DFT results

When RbCl [R3m] is calculated with WC (remark: doubtful: it includes the strain energy of another functional's geometry), the total energy with respect to the NaCl-type structure is 23.02 meV/atom.
When Be4Zn4S5Se3 [P3m1] is calculated with HSE06 hybrid DFT, the calculated lowest direct band-gap energy E_dir is 3.239 eV.
We ran r2SCAN meta-GGA on ordered Zn0.5Hg0.5S0.25Te0.75 [R3m, no. 160] and found that its formation enthalpy is -0.39 eV per atom.
When CuTaO3 [R-3c, no. 167] is calculated with N12, the elastic stiffness constant C33 is 297.3 GPa, the elastic stiffness constant C44 is 91.12 GPa, the ν_VRH is 0.351, the aggregate compressional wave velocity V_P is 6.095 km/s, the transverse elastic wave velocity in the polycrystal is 2.920 km/s and the Θ_D (elastic) is 441.9 K.
When Ag2PdSn [Amm2, no. 38] is calculated with DFT (PBEsol), the near-Fermi-level density of states (DOS, window half-width ≈ 0.2 eV) is 0.390 states/eV per atom, the average v_F is 7.848 10⁵ m/s, the unscreened plasma energy averaged over polarisation directions is 6.268 eV and the ρ × λ (directional average) is 10.85 10⁻¹⁶ Ω m².
When CuZn2AlS4 [I-42m, no. 121] is calculated with r2SCAN+D3(BJ), the m_h* (harmonic average over directions) is 0.762 m_e.
When ordered Sr0.25Ca0.75Te0.5S0.5 [Cmmm, no. 65] is calculated with r2SCAN meta-GGA, the mass density is 3.749 g/cm3, the average nearest-neighbor distance is 3.048 Å, the unit-cell edge length a is 8.666 Å, the cell length b is 12.44 Å, the c lattice constant is 4.334 Å and the average distance d_avg from S to the 6 nearest atoms is 3.079 Å.
We ran r2SCAN meta-GGA on Sc2CuZn3 [R-3m, no. 166] and found that its average volume per atom is 16.1 A^3/atom.
We ran r2SCAN+SOC on ScRuGa [Imma, no. 74] and found that its average volume per atom is 16.4 A^3/atom.
When Cd2GeTe4 [I-4] is calculated with r2SCAN meta-GGA (remark: without LO-TO splitting), the highest Γ-point phonon frequency is 232 cm^-1.
We ran HSE06 hybrid DFT on Nb4GaGeC2 [P-6m2, no. 187] and found that its calculated E_gap is 0.00 eV.
We ran HSE06 hybrid DFT on ordered Mg0.25Hg0.25Zn0.5S [R3m, no. 160] (-2.4% biaxial strain in the (0001) plane) and found that its unit-cell edge length a is 3.864 Å, its c lattice constant is 39.72 Å, its mass density is 4.695 g/cm3, its average nearest-neighbor distance is 2.372 Å, its distance from magnesium to the closest atom in its first coordination shell is 2.406 Å and its distance from magnesium to the furthest atom in its first coordination sphere is 2.445 Å.